Simulation summary

Q: What does DFT-PBEsol give for Nb3CrAl2B2 in P3m1 (on the lattice of Nb3CrAl2C2)?
A: The C33 is 306.0 GPa, the C44 is 155.3 GPa, the Poisson's ratio from the Hill-averaged bulk and shear moduli is 0.249, the longitudinal sound speed in the polycrystalline material is 7.591 km s⁻¹, the transverse sound velocity v_t of the polycrystalline aggregate is 4.387 km s⁻¹ and the θ_D^el is 609.3 K.

Task: estimate the DFT-PBEsol result for CaInAsS in #160.
Answer: C33 69.43 GPa, C44 0.33 GPa and Poisson's ratio from the Hill-averaged bulk and shear moduli 0.441

Q: What does DFT-r2SCAN give for HfTiN2O in #107?
A: The C33 is 276.1 GPa, the C44 is 23.93 GPa, the Poisson's ratio from the Hill-averaged bulk and shear moduli is 0.378, the longitudinal sound speed in the polycrystalline material is 6.393 km s⁻¹, the transverse sound velocity v_t of the polycrystalline aggregate is 2.832 km s⁻¹ and the θ_D^el is 380.4 K.

Task: estimate the DFT-r2SCAN result for MgCdY6Al4 in #123.
Answer: C33 75.32 GPa, C44 63.92 GPa, Poisson's ratio from the Hill-averaged bulk and shear moduli 0.266, longitudinal sound speed in the polycrystalline material 4.889 km s⁻¹, transverse sound velocity v_t of the polycrystalline aggregate 2.761 km s⁻¹ and θ_D^el 314.9 K

Task: estimate the DFT-PBEsol result for Sr2AuO2I in #166.
Answer: C33 81.35 GPa, C44 13.80 GPa, Poisson's ratio from the Hill-averaged bulk and shear moduli 0.339, longitudinal sound speed in the polycrystalline material 3.466 km s⁻¹, transverse sound velocity v_t of the polycrystalline aggregate 1.710 km s⁻¹ and θ_D^el 197.4 K

Task: estimate the DFT-HSE06 result for Sc2OsNi in P4/mmm.
Answer: C33 236.7 GPa, C44 57.86 GPa, Poisson's ratio from the Hill-averaged bulk and shear moduli 0.277, longitudinal sound speed in the polycrystalline material 5.170 km s⁻¹, transverse sound velocity v_t of the polycrystalline aggregate 2.872 km s⁻¹ and θ_D^el 377.0 K

Q: What does DFT-r2SCAN give for LaYCu2O4 in #164?
A: The C33 is 243.4 GPa, the C44 is 11.29 GPa, the Poisson's ratio from the Hill-averaged bulk and shear moduli is 0.386, the longitudinal sound speed in the polycrystalline material is 5.460 km s⁻¹, the transverse sound velocity v_t of the polycrystalline aggregate is 2.349 km s⁻¹ and the θ_D^el is 309.0 K.

Q: What does DFT-PBEsol give for Zr2AgNi3In2 in P-4m2?
A: The C33 is 180.0 GPa, the C44 is 66.84 GPa, the Poisson's ratio from the Hill-averaged bulk and shear moduli is 0.349, the longitudinal sound speed in the polycrystalline material is 4.846 km s⁻¹, the transverse sound velocity v_t of the polycrystalline aggregate is 2.332 km s⁻¹ and the θ_D^el is 309.4 K.

Q: What does DFT-PBEsol give for Ti3TaMg2C2 in #156?
A: The C33 is 185.3 GPa, the C44 is 31.52 GPa, the Poisson's ratio from the Hill-averaged bulk and shear moduli is 0.278, the longitudinal sound speed in the polycrystalline material is 5.871 km s⁻¹, the transverse sound velocity v_t of the polycrystalline aggregate is 3.255 km s⁻¹ and the θ_D^el is 436.0 K.

Q: What does DFT-HSE06 give for Zr2V2C3N in #166?
A: The C33 is 523.6 GPa, the C44 is 207.3 GPa, the Poisson's ratio from the Hill-averaged bulk and shear moduli is 0.223, the longitudinal sound speed in the polycrystalline material is 9.043 km s⁻¹, the transverse sound velocity v_t of the polycrystalline aggregate is 5.402 km s⁻¹ and the θ_D^el is 812.1 K.

Task: estimate the DFT-PBEsol result for NaLaZr2O6 in #146.
Answer: C33 179.1 GPa, Poisson's ratio from the Hill-averaged bulk and shear moduli 0.289, longitudinal sound speed in the polycrystalline material 6.479 km s⁻¹, transverse sound velocity v_t of the polycrystalline aggregate 3.530 km s⁻¹ and θ_D^el 492.9 K

Q: What does DFT-PBEsol give for Mo3InC2 in P63/mmc?
A: The C33 is 352.6 GPa, the C44 is 86.24 GPa, the Poisson's ratio from the Hill-averaged bulk and shear moduli is 0.309, the longitudinal sound speed in the polycrystalline material is 6.182 km s⁻¹, the transverse sound velocity v_t of the polycrystalline aggregate is 3.248 km s⁻¹ and the θ_D^el is 460.4 K.

Q: What does DFT-PBEsol give for IrTi4Al5 in #123?
A: The C33 is 173.9 GPa, the C44 is 119.7 GPa, the Poisson's ratio from the Hill-averaged bulk and shear moduli is 0.249, the longitudinal sound speed in the polycrystalline material is 6.573 km s⁻¹, the transverse sound velocity v_t of the polycrystalline aggregate is 3.802 km s⁻¹ and the θ_D^el is 504.7 K.

Q: What does DFT-r2SCAN give for MgCdS2 in #123 (in the MgCdSe2 lattice)?
A: The C33 is 61.58 GPa, the C44 is 40.83 GPa, the Poisson's ratio from the Hill-averaged bulk and shear moduli is 0.239, the longitudinal sound speed in the polycrystalline material is 4.546 km s⁻¹, the transverse sound velocity v_t of the polycrystalline aggregate is 2.662 km s⁻¹ and the θ_D^el is 314.1 K.

Task: estimate the DFT-HSE06 result for BaYCo4P4 in P4/mmm (at 3 GPa).
Answer: C33 189.0 GPa, C44 91.97 GPa, Poisson's ratio from the Hill-averaged bulk and shear moduli 0.216, longitudinal sound speed in the polycrystalline material 6.412 km s⁻¹, transverse sound velocity v_t of the polycrystalline aggregate 3.861 km s⁻¹ and θ_D^el 517.2 K

Task: estimate the vdW-DF-C09 result for Ca2ZnO3 in #164.
Answer: C33 231.1 GPa, C44 61.29 GPa, Poisson's ratio from the Hill-averaged bulk and shear moduli 0.328, longitudinal sound speed in the polycrystalline material 6.679 km s⁻¹, transverse sound velocity v_t of the polycrystalline aggregate 3.380 km s⁻¹ and θ_D^el 490.6 K